Task: estimate the r2SCAN meta-GGA result for CaCl3Li (C2/c, No. 15).
Answer: ρ 2.03 g/cc, decomposition energy ΔEd (compound minus competing phases) 21 meV per atom and E_coh 3.96 eV atom⁻¹

Q: What does r2SCAN meta-GGA give for CNTi2 (Fd-3m, No. 227)?
A: The ρ is 5.16 g/cc, the decomposition energy ΔEd (compound minus competing phases) is 7 meV per atom, the E_coh is 6.94 eV atom⁻¹ and the density of states at the Fermi level is 0.32 per eV per atom.

Q: What does DFT (PBEsol) give for Nb5Zr2 (I4/mmm, No. 139)?
A: The ρ is 8.17 g/cc and the density of states at the Fermi level is 1.53 per eV per atom.

Q: What does optB86b-vdW give for AlBi2InS5 (P3m1, No. 156)?
A: The ρ is 5.49 g/cc and the decomposition energy ΔEd (compound minus competing phases) is 143 meV per atom.